compound	space group	system	theory	remark	result	measured
W2S3Se	R3m	-3.6% biaxial strain in the (0001) plane	DD-r2SCANH+SOC	-	calculated band gap 1.39 eV	-
Te2Se	P6_3mc	-	r2SCAN+rVV10	-	mean electron effective mass 0.12 electron masses	-
HfRuGe	Pnma	under biaxial strain of +1% in the (100) plane	SevenNet-l3i5 (machine-learned potential)	-	volume 16.8 Å³ per atom	-
ordered Al0.25In0.75Br3	C2	+2.4% (100) biaxial strain, out-of-plane dimension fixed	r2SCAN+D3(BJ)	-	energy relative to the unstrained cell 5.708 meV/atom; mean in-plane stress, positive in tension 1.268 GPa	-
Pd2Si	P-62m	-1% biaxial strain in the (11-20) plane	HISS	-	calculated band gap 0.00 eV	unstrained Pd2Si (P-62m): band gap = 0 eV (a metal, no gap)
NbMoCu2Al4	C2	-	HSE06	-	volume 14.7 Å³ per atom	-
LiHfIrSi	F-43m	-	r²SCAN	-	hole mass (harmonic mean over directions) 0.654 m_e	-
ordered Sc0.25Al0.75N	R3m	-2.25% (11-20) biaxial strain, out-of-plane dimension fixed	AK13	-	mean electron effective mass 1.81 electron masses	-
Pd12In3Sn	P4/mmm	-	PBEsol	-	lowest optical phonon at the zone centre (negative if imaginary) 51.33 cm⁻¹	-
Ti3IrPd2Ge2Si	Amm2	-	SCAN	-	reflectance at 589 nm 48.53 %; refractive index at 589 nm 3.469; extinction coefficient at 589 nm 2.643; refractive index at 193 nm 1.730; extinction coefficient at 193 nm 2.105	-
ordered MnS0.25Se0.75	Amm2	-	r²SCAN	not the ground state	net magnetic moment 2.50 μB per atom	-
GeSi5	R32	-	r²SCAN	-	shear modulus (Hill average) 66.73 GPa; Young's modulus (Hill average) 161.6 GPa; elastic constant C11 193.4 GPa; elastic constant C12 50.54 GPa; elastic constant C13 32.56 GPa	-
TaNbO4	R3m	-	r2SCAN+D3(BJ)	-	formation energy -2.45 eV per atom	-
CrCo4Rh2Pd	P-4m2	-	PBEsol+DMFT	-	largest lasting moment of a d shell in the paramagnet 0.906 μB; largest instantaneous moment of a d shell 2.189 μB; mass enhancement of the quasiparticles 1.909	-
Mo3Ag	Pm-3n	-	M06-SX	-	calculated band gap 0.00 eV	-
nickel digermanide	C2/m	-	PET-OMat-S (machine-learned potential)	-	shear modulus (Hill average) 42.85 GPa; Young's modulus (Hill average) 112.9 GPa; Poisson's ratio (Hill average) 0.318; longitudinal speed of sound in a polycrystal 4.696 km/s; transverse speed of sound in a polycrystal 2.427 km/s; elastic Debye temperature 324.3 K	-